Cd3PAs in Cmme was studied in RPBE, where its average volume per atom equals 27 Å³/atom.

Cd1 Te5 in Pmna, orthorhombic (uniaxial strain ε = +0.5% along [010]) was studied in PBE+D3(BJ), where its average volume per atom equals 31 Å³/atom.

Within rigid-ion Morse (force field), O6 Si2 Sn1 in C2/c, monoclinic (biaxial ε_∥ = +1%, (100) plane) is found to have an average volume per atom of 12 Å³/atom.

Within PET-OMat-S (machine-learned potential), Ni1 Pd1 Zn2 in P4/mmm, tetragonal (uniaxial strain ε = -0.8% along [110]) is found to have an average volume per atom of 13 Å³/atom.